DFT results

Sr2NiO4 in #227 | PBEsol+U | largest atomic spin magnetic moment 2.051 Bohr magnetons
Mg3AlN3 in #194 | PET-OMat-S (machine-learned potential) | volume per atom 14 Å³/atom
Zr4Se3Te5, 2D slab | r2SCAN meta-GGA | lattice parameter a 3.946 Å | b-axis lattice constant 13.66 Å | ⟨d_NN⟩ 2.783 Å | distance between the outermost atomic planes 3.677 Å
La4NbZrO10 in #38 | DFT (PBEsol) | volume per atom 17 Å³/atom
Y6WS12 in #148, -1.6% biaxial strain in the (0001) plane | GLLB-SC | m_e* 0.88 m₀
CsScMnI6 in #149 | HSE06 hybrid DFT | magnetic moment 0.6 μ_B/atom
CaZnSi in #194, -0.75% biaxial strain in the (0001) plane | optPBE-vdW | volume per atom 21 Å³/atom
ScGaN2 in #8 | LAK | volume per atom 11 Å³/atom
HfSn2S5Se in #8, at 1 GPa | r2SCAN+rVV10 (remark: doubtful) | hole effective mass m_h* harmonically averaged over directions 0.678 m₀
X2-Sc2SiO5 in C2/c, +0.75% biaxial strain in the (001) plane | rigid-ion Morse (force field) | volume per atom 12 Å³/atom
Hg3GeS2Se2 in Cmmm | HSE06 hybrid DFT | calculated energy band gap 0.0 eV
Sn3S2Te4 in #156, +3% uniaxial strain along [11-20] | vdW-DF-C09 | average DOS within approximately ±0.2 eV of the Fermi level 0.420 states/eV per atom